DFT results

rutile GeO2 (P42/mnm) with Nb on 6.25% of the Ge sites (2.2×10²¹ cm⁻³), periodic array of neutral dopants, at the undoped r2SCAN lattice, no spin-orbit coupling | r2SCAN (remark: not checked against measurements) | first moment of the majority-spin Nb d-derived conduction-band level, measured from the VBM: 4.11 eV | minimum energy of the spin-majority Nb d level in the CB, measured from the valence band maximum: 3.78 eV | top of the majority-spin Nb d level in the conduction band above the valence band edge: 4.35 eV | majority-channel occupation of the conduction-band Nb d level: 0.0 % | Nb contribution to the Nb d level in the conduction band, majority-spin channel: 72 %